Computed values

- NaCaP (space group F-43m, No. 216): PET-OMat-S (machine-learned potential) bulk modulus 37 GPa